First-principles data

When the reaction InCH3(g) → InCH3* (adsorption of a growth species) on clean AlAs(110) (1.36 nm² cell) is calculated with r²SCAN+rVV10 (remark: not checked against measurements), the adsorption energy (negative if bound) is -1.97 eV. We ran rev-vdW-DF2//r²SCAN+rVV10 on the reaction Sb2(g) → Sb2* (adsorption of a growth species) on clean InAs(110) surface (surface supercell of 1.57 nm²) (remark: not checked against measurements) and found that its adsorption energy (negative if bound) is -1.59 eV. We ran r²SCAN+rVV10 on one H2 molecule on free-standing graphene with a divacancy rebuilt as three pentagons and three heptagons (remark: r2SCAN+rVV10 missed its lab check on the few such cases measured; the molecule can also react with the sheet) and found that its adsorption energy (in its physisorption well, negative if bound) is -0.048 eV. We ran BEEF-vdW on rescaled rev-vdW-DF2 geometries on the P adatom on Nb(110) (1.6 phosphorus atoms per square nanometre, energetically most favourable site) (remark: the same calculation in rev-vdW-DF2 missed its lab check on pure metals) and found that its adsorption energy (P taken from gaseous PH3 minus 3/2 H2, negative if exothermic) is -2.17 eV. We ran HSE06-D3(BJ) on r²SCAN+rVV10 geometries on one Ar atom on a free-standing graphene sheet with a double-vacancy defect (remark: r2SCAN+rVV10 missed its lab check on the few such cases measured) and found that its adsorption energy (in its physisorption well, negative if bound) is -0.101 eV. When C/Ti5Si3(0001) (Si–Ti-terminated surface) (2.1 carbon atoms per square nanometre, energetically most favourable site) is calculated with BEEF-vdW on rescaled rev-vdW-DF2 geometries (remark: the same calculation in rev-vdW-DF2 missed its lab check on pure metals), the adsorption energy (C taken from gaseous CH4 minus 2 H2, negative if exothermic) is 1.06 eV.